Simulation summary

With detailed balance with unit sticking on r²SCAN+rVV10//rev-vdW-DF2, we obtain for the CH3CH2CH3 adsorbate on Rh(211) (remark: the same calculation in rev-vdW-DF2 missed its lab check on binding energies; the slab's lower magnetic state isn't used) a log10 of the desorption rate constant in s⁻¹ (200 °C) of 7.9, a log10 of the desorption rate constant in s⁻¹ (300 °C) of 9.2 and a log10 of the desorption rate constant in s⁻¹ (400 °C) of 10.1.

Calculations on Ir(CH2CHCHCH2)Cp adsorbed on Ir(111) with detailed balance with unit sticking on optB88-vdW//rev-vdW-DF2 (remark: the same calculation in rev-vdW-DF2 missed its lab check on binding energies) yield a log10 of the desorption rate constant in s⁻¹ (200 °C) of 6.8, a log10 of the desorption rate constant in s⁻¹ (300 °C) of 8.8 and a log10 of the desorption rate constant in s⁻¹ (400 °C) of 10.1.

Calculations on Al(N(CH3)2)3 adsorbed on Al-terminated γ-TiAl(110) with detailed balance with unit sticking on optB88-vdW//rev-vdW-DF2 (remark: the same calculation in rev-vdW-DF2 missed its lab check on binding energies) yield a log10 of the desorption rate constant in s⁻¹ (200 °C) of -8.8, a log10 of the desorption rate constant in s⁻¹ (300 °C) of -3.9 and a log10 of the desorption rate constant in s⁻¹ (400 °C) of -0.4.

Calculations on NH3* on Al-terminated RuAl(100) with detailed balance with unit sticking on r²SCAN+rVV10//rev-vdW-DF2 (remark: the same calculation in rev-vdW-DF2 missed its lab check on binding energies) yield a log10 of the desorption rate constant in s⁻¹ (200 °C) of 5.5, a log10 of the desorption rate constant in s⁻¹ (300 °C) of 7.2 and a log10 of the desorption rate constant in s⁻¹ (400 °C) of 8.3.

With detailed balance with unit sticking on r²SCAN+rVV10//rev-vdW-DF2, we obtain for Ni(CO)4 on the Ni/Si-terminated NiSi(010) surface (b < a < c setting) (remark: the same calculation in rev-vdW-DF2 missed its lab check on binding energies) a log10 of the desorption rate constant in s⁻¹ (200 °C) of -2.0, a log10 of the desorption rate constant in s⁻¹ (300 °C) of 1.6 and a log10 of the desorption rate constant in s⁻¹ (400 °C) of 4.1.

With detailed balance with unit sticking on optB88-vdW//rev-vdW-DF2, we obtain for H2O adsorbed on Si-terminated Mo5Si3(110) (remark: the same calculation in rev-vdW-DF2 missed its lab check on binding energies) a log10 of the desorption rate constant in s⁻¹ (200 °C) of 11.0, a log10 of the desorption rate constant in s⁻¹ (300 °C) of 11.7 and a log10 of the desorption rate constant in s⁻¹ (400 °C) of 12.1.

With detailed balance with unit sticking on optB88-vdW//rev-vdW-DF2, we obtain for cyclo[CH2CH2CH2CH2CH2CH2] adsorbed on Mo/N-terminated β-Mo2N(001) (remark: the same calculation in rev-vdW-DF2 missed its lab check on binding energies) a log10 of the desorption rate constant in s⁻¹ (200 °C) of 7.1, a log10 of the desorption rate constant in s⁻¹ (300 °C) of 8.5 and a log10 of the desorption rate constant in s⁻¹ (400 °C) of 9.5.

With detailed balance with unit sticking on rev-vdW-DF2, we obtain for SiI3N(C(CH3)(NCH(CH3)2))(CH(CH3)2) on the Co/Si-terminated CoSi2(110) surface (remark: this method missed its lab check on binding energies; a lower, chelated state may have been missed) a log10 of the desorption rate constant in s⁻¹ (200 °C) of 10.3, a log10 of the desorption rate constant in s⁻¹ (300 °C) of 11.8 and a log10 of the desorption rate constant in s⁻¹ (400 °C) of 12.8.

Calculations on Al(N(CH3)2)2(CH3) adsorbed on Al-terminated Al3Ta(110) with detailed balance with unit sticking on r²SCAN+rVV10//rev-vdW-DF2 (remark: the same calculation in rev-vdW-DF2 missed its lab check on binding energies) yield a log10 of the desorption rate constant in s⁻¹ (200 °C) of -11.5, a log10 of the desorption rate constant in s⁻¹ (300 °C) of -5.9 and a log10 of the desorption rate constant in s⁻¹ (400 °C) of -2.0.

With detailed balance with unit sticking on rev-vdW-DF2, we obtain for C2H6 adsorbed on Si-terminated IrSi(011) (axes b < a < c) (remark: this method missed its lab check on binding energies) a log10 of the desorption rate constant in s⁻¹ (200 °C) of 11.6, a log10 of the desorption rate constant in s⁻¹ (300 °C) of 11.9 and a log10 of the desorption rate constant in s⁻¹ (400 °C) of 12.0.

Calculations on AlI adsorbed on Al/Sc-terminated Al3Sc(111) with detailed balance with unit sticking on rev-vdW-DF2 (remark: this method missed its lab check on binding energies) yield a log10 of the desorption rate constant in s⁻¹ (200 °C) of -5.6, a log10 of the desorption rate constant in s⁻¹ (300 °C) of -1.9 and a log10 of the desorption rate constant in s⁻¹ (400 °C) of 0.8.

With detailed balance with unit sticking on optB88-vdW//rev-vdW-DF2, we obtain for CH3CH2CH3 adsorbed on Si-terminated TaSi2(10-12) (remark: the same calculation in rev-vdW-DF2 missed its lab check on binding energies) a log10 of the desorption rate constant in s⁻¹ (200 °C) of 11.0, a log10 of the desorption rate constant in s⁻¹ (300 °C) of 11.6 and a log10 of the desorption rate constant in s⁻¹ (400 °C) of 11.9.

With detailed balance with unit sticking on r²SCAN+rVV10//rev-vdW-DF2, we obtain for cyclic CH(CH2CH3)CH2CH2CH2CH2CH2 adsorbed on the Ru(0001) surface (remark: the same calculation in rev-vdW-DF2 missed its lab check on binding energies) a log10 of the desorption rate constant in s⁻¹ (200 °C) of 4.2, a log10 of the desorption rate constant in s⁻¹ (300 °C) of 6.4 and a log10 of the desorption rate constant in s⁻¹ (400 °C) of 7.9.

With detailed balance with unit sticking on rev-vdW-DF2, we obtain for adsorbed AlCl2I on Al/Ni-terminated NiAl(110) (remark: this method missed its lab check on binding energies; a pose with a barely broken bond is lower; some starts fell apart, so it may be short-lived) a log10 of the desorption rate constant in s⁻¹ (200 °C) of -1.9, a log10 of the desorption rate constant in s⁻¹ (300 °C) of 1.3 and a log10 of the desorption rate constant in s⁻¹ (400 °C) of 3.5.

With detailed balance with unit sticking on rev-vdW-DF2, we obtain for HCN adsorbed on Ni(111) (remark: this method missed its lab check on binding energies) a log10 of the desorption rate constant in s⁻¹ (200 °C) of -0.9, a log10 of the desorption rate constant in s⁻¹ (300 °C) of 2.2 and a log10 of the desorption rate constant in s⁻¹ (400 °C) of 4.3.

Calculations on Al(acac)(CH3)2 adsorbed on Al/Co-terminated CoAl(110) (acac: acetylacetonate) with detailed balance with unit sticking on optB88-vdW//rev-vdW-DF2 (remark: the same calculation in rev-vdW-DF2 missed its lab check on binding energies) yield a log10 of the desorption rate constant in s⁻¹ (200 °C) of 2.1, a log10 of the desorption rate constant in s⁻¹ (300 °C) of 5.5 and a log10 of the desorption rate constant in s⁻¹ (400 °C) of 7.9.

Calculations on the SiBr2 adsorbate on Mo(110) with detailed balance with unit sticking on r²SCAN+rVV10//rev-vdW-DF2 (remark: the same calculation in rev-vdW-DF2 missed its lab check on binding energies; some starts fell apart, so it may be short-lived) yield a log10 of the desorption rate constant in s⁻¹ (200 °C) of -22.2, a log10 of the desorption rate constant in s⁻¹ (300 °C) of -15.5 and a log10 of the desorption rate constant in s⁻¹ (400 °C) of -10.8.

Calculations on AlH3(N(CH3)3)* on W(110) with detailed balance with unit sticking on rev-vdW-DF2 (remark: this method missed its lab check on binding energies) yield a log10 of the desorption rate constant in s⁻¹ (200 °C) of -22.2, a log10 of the desorption rate constant in s⁻¹ (300 °C) of -15.3 and a log10 of the desorption rate constant in s⁻¹ (400 °C) of -10.5.

With detailed balance with unit sticking on r²SCAN+rVV10//rev-vdW-DF2, we obtain for Mo(C6H6)2 adsorbed on Si-terminated tetragonal MoSi2(112) (remark: the same calculation in rev-vdW-DF2 missed its lab check on binding energies) a log10 of the desorption rate constant in s⁻¹ (200 °C) of 5.9, a log10 of the desorption rate constant in s⁻¹ (300 °C) of 7.7 and a log10 of the desorption rate constant in s⁻¹ (400 °C) of 9.0.

Calculations on H2 on (010)-oriented ScSi with a mixed Sc/Si terminating layer (crystal axes chosen so that c < a < b) with detailed balance with unit sticking on RPBE//rev-vdW-DF2 (remark: the same calculation in rev-vdW-DF2 missed its lab check on binding energies) yield a log10 of the desorption rate constant in s⁻¹ (200 °C) of 13.6, a log10 of the desorption rate constant in s⁻¹ (300 °C) of 13.6 and a log10 of the desorption rate constant in s⁻¹ (400 °C) of 13.5.

With detailed balance with unit sticking on optB88-vdW//rev-vdW-DF2, we obtain for SiBr2Cl2* on Si-terminated NbSi2(10-12) (remark: the same calculation in rev-vdW-DF2 missed its lab check on binding energies) a log10 of the desorption rate constant in s⁻¹ (200 °C) of 11.4, a log10 of the desorption rate constant in s⁻¹ (300 °C) of 12.2 and a log10 of the desorption rate constant in s⁻¹ (400 °C) of 12.8.

Calculations on adsorbed (CH3)2NNH2 on N/Ti-terminated TiN(100) with detailed balance with unit sticking on rev-vdW-DF2 (remark: this method missed its lab check on binding energies) yield a log10 of the desorption rate constant in s⁻¹ (200 °C) of 6.5, a log10 of the desorption rate constant in s⁻¹ (300 °C) of 8.4 and a log10 of the desorption rate constant in s⁻¹ (400 °C) of 9.7.

Calculations on a CH3 surface species on C54-TiSi2(131) with Si and Ti in the outermost layer (axis lengths a < b < c) with detailed balance with unit sticking on optB88-vdW//rev-vdW-DF2 (remark: the same calculation in rev-vdW-DF2 missed its lab check on binding energies) yield a log10 of the desorption rate constant in s⁻¹ (200 °C) of -6.7, a log10 of the desorption rate constant in s⁻¹ (300 °C) of -2.7 and a log10 of the desorption rate constant in s⁻¹ (400 °C) of 0.2.

With detailed balance with unit sticking on optB88-vdW//rev-vdW-DF2, we obtain for SiI3CH2CHCH2* on Si-terminated NiSi2(111) (remark: the same calculation in rev-vdW-DF2 missed its lab check on binding energies) a log10 of the desorption rate constant in s⁻¹ (200 °C) of 5.5, a log10 of the desorption rate constant in s⁻¹ (300 °C) of 8.0 and a log10 of the desorption rate constant in s⁻¹ (400 °C) of 9.7.

Calculations on the CH3C(O)CHCO adsorbate on Cu(111) with detailed balance with unit sticking on r²SCAN+rVV10//rev-vdW-DF2 (remark: the same calculation in rev-vdW-DF2 missed its lab check on binding energies) yield a log10 of the desorption rate constant in s⁻¹ (200 °C) of 3.9, a log10 of the desorption rate constant in s⁻¹ (300 °C) of 6.4 and a log10 of the desorption rate constant in s⁻¹ (400 °C) of 8.1.

Calculations on SiCl3I/δ-Ni2Si(100) (Ni-terminated, axes b < a < c) with detailed balance with unit sticking on rev-vdW-DF2 (remark: this method missed its lab check on binding energies) yield a log10 of the desorption rate constant in s⁻¹ (200 °C) of 3.8, a log10 of the desorption rate constant in s⁻¹ (300 °C) of 6.0 and a log10 of the desorption rate constant in s⁻¹ (400 °C) of 7.6.

With detailed balance with unit sticking on r²SCAN+rVV10//rev-vdW-DF2, we obtain for Cu(dmap)2 adsorbed on Al-terminated θ-CuAl2(001) (dmap: 1-dimethylamino-2-propoxide) (remark: the same calculation in rev-vdW-DF2 missed its lab check on binding energies) a log10 of the desorption rate constant in s⁻¹ (200 °C) of -29.1, a log10 of the desorption rate constant in s⁻¹ (300 °C) of -20.7 and a log10 of the desorption rate constant in s⁻¹ (400 °C) of -14.9.

Calculations on adsorbed CH3Cl on Al/Ir-terminated IrAl(110) with detailed balance with unit sticking on rev-vdW-DF2 (remark: this method missed its lab check on binding energies) yield a log10 of the desorption rate constant in s⁻¹ (200 °C) of 11.2, a log10 of the desorption rate constant in s⁻¹ (300 °C) of 11.8 and a log10 of the desorption rate constant in s⁻¹ (400 °C) of 12.2.

With detailed balance with unit sticking on rev-vdW-DF2, we obtain for Co(tmeda)Cl2 adsorbed on Co/Si-terminated CoSi(100) (tmeda: tetramethylethylenediamine) (remark: this method missed its lab check on binding energies) a log10 of the desorption rate constant in s⁻¹ (200 °C) of -17.7, a log10 of the desorption rate constant in s⁻¹ (300 °C) of -11.0 and a log10 of the desorption rate constant in s⁻¹ (400 °C) of -6.3.